Task: estimate the rev-vdW-DF2 result for Ru(0001) with adsorbed RuCl2.
Answer: total net Bader charge summed over the adsorbate atoms -0.51 e, work function change upon adsorption at one adsorbate per 1.02 nm² -0.13 eV and highest harmonic vibrational frequency of the adsorbate 322 cm^-1

Q: What does r2SCAN+rVV10 give for SiMe3(NMe2) adsorbed on amorphous SiO2 with 2.1 OSiMe3 and 2.1 OH per nm² (associative (non-dissociative) adsorption at 0.69 nm⁻²) (remark: one small patch, and a learned potential made the glass; the surface is metastable, as it has a lower form)?
A: The q_ads (Bader, net) is 0.07 e and the ΔE_vac on adsorption is -0.44 eV.

Q: What does rev-vdW-DF2 give for Al(CH3)2 adsorbed on Mo(110) (remark: some starts fell apart, so it may be short-lived)?
A: The total net Bader charge summed over the adsorbate atoms is 0.14 e, the work function change upon adsorption at one adsorbate per 1.12 nm² is -0.24 eV and the highest harmonic vibrational frequency of the adsorbate is 3028 cm^-1.

Task: estimate the r2SCAN+rVV10 result for GaCl3(ads) on clean Rh(111) (associative (non-dissociative) adsorption at 1.01 nm⁻²) (remark: at best metastable, as a reacted form is lower in r2SCAN+rVV10).
Answer: q_ads (Bader, net) -0.32 e and adsorbate-induced work function change 0.65 eV